Q: What does r2SCAN+D3(BJ)-ATM give for BaZrNb2O8 in #164?
A: The hole conductivity effective mass (directional harmonic mean) is 2.941 m_e.

Task: estimate the DD-r2SCANH result for ecandrewsite (zinc metatitanate).
Answer: calculated max. energy gap near EF 5.358 eV and calculated energy of the lowest unoccupied state relative to the highest occupied state 5.358 eV
Experimentally, it has a band gap of 3.1 eV.

Task: estimate the r²SCAN result for Sc6Zn2Cd3Si in #38.
Answer: atomic volume 20 Å3/atom

Q: What does PBEsol give for a (110)-oriented surface of Fe7Co in #69 (4.0 Å film)?
A: The work function is 4.9 eV.

Q: What does r²SCAN give for neutral V_Ga (6-fold site) in YPtGa4 in #11 (24-atom cell)?
A: The mean density of states in a window of roughly ±0.4 eV centred on EF is 0.289 states/eV per atom.

Task: estimate the r2SCAN+D3(BJ)-ATM result for Br_S (site 2 of 3) in γ-lithium thiophosphate (1 in 16).
Answer: total spin moment per cell 1 μB and maximum atom-resolved spin moment 0.277 μB

Q: What does PBEsol give for a (001)-oriented surface of FePt2 in #141 (11.5 Å film)?
A: The mean distance to the closest neighbouring atom is 2.673 angstrom, the film thickness (nucleus to nucleus) is 9.595 angstrom and the closest atom–atom distance is 2.641 angstrom.

Task: estimate the PBEsol result for a (100)-oriented surface of MgPdGa in #62 (5.8 Å film).
Answer: work function 3.7 eV

Q: What does r²SCAN give for the (110) surface of HfTiNbSn in P4mm (12.3 Å film)?
A: The E_surf is 1.6 J m-2.

Task: estimate the LDA result for a (100)-oriented surface of Sc5Co2In4 in #55 (11.2 Å film).
Answer: work function 3.8 eV

Task: estimate the r2SCAN+D3(BJ) result for a (10-10)-oriented surface of BaPdO3 in #186 (9.8 Å film).
Answer: calculated energy band gap 1.8 eV

Task: estimate the HSE06 result for Gd2YZn6Al6 in #69.
Answer: calculated energy band gap 0.0 eV

Task: estimate the PBEsol result for BaPdIn in #12.
Answer: calculated energy band gap 0.0 eV

Task: estimate the LDA result for a (001)-oriented surface of Mn2Pd3 in #139 (15.5 Å film) (remark: not the ground state).
Answer: total magnetic moment per atom 1.8 μ_B/atom

Task: estimate the HSE06+D3 result for ZrPtSSe3 in #6.
Answer: calculated energy band gap 0.9 eV

Task: estimate the PBEsol result for neutral V_Cl (site 5 of 5) in La2Cl5At in #6 (32-atom cell, from the pure elements).
Answer: defect formation energy 3.9 eV